crystal; symmetry; system; method; result
BaCa7Nb16O32; Cm; -; r2SCANh; volume 12.7 Å^3/atom
kyawthuite (BiSbO4); C2/c; -; r2SCAN+rVV10; formation energy per atom -1.59 eV/atom
AlGa10CdHf4; P4mm, #99; -; r2SCAN+rVV10; volume 16.9 Å^3/atom
Ca3GeO; Pnma; (001) surface; r2SCAN; surface energy σ 0.83 J m-2
RhTiGe; Pnma, #62; (210) surface; r2SCAN; surface energy σ 1.75 J m-2
CdMgTeS; P3m1, #156; -; py-sc-fermi, on r2SCAN's energies with HSE06's band edges; base-10 logarithm of the hole carrier concentration per cubic centimeter at 300 K 18.2
BeHf6Sb2; P-62m, #189; -; r2SCAN+rVV10; "G 82 GPa; Young's modulus (Y) 204 GPa"
TaTeS; P3m1, #156; -; r2SCAN+rVV10; calculated E_gap 0.00 eV